First-principles data

Calculations on the 13 O atoms (those within 4 Å of the defect) at an O vacancy holding one H (charge -1; as H on metal; the missing O was bonded to 2 In, 1 Ga and 1 Zn; nearest metals Zn at 1.8 Å, In at 1.8 Å, Ga at 1.9 Å, In at 2.7 Å and Ga at 3.3 Å) in amorphous phase of InGaZnO₄ (270 K/ps quench) with DFT-r2SCAN (remark: not checked against measurements; a learned potential made the glass; it may ionize in a larger cell; metals trap two of the electrons, and in HSE06 such forms are almost never as stable as charge +1; includes a lasting rearrangement of the glass; without the cell's charged background, about 0.2 eV higher per unit of positive charge) yield a mean initial-state O 1s binding-energy shift (relative to the same atoms without the defect) of -0.09 eV.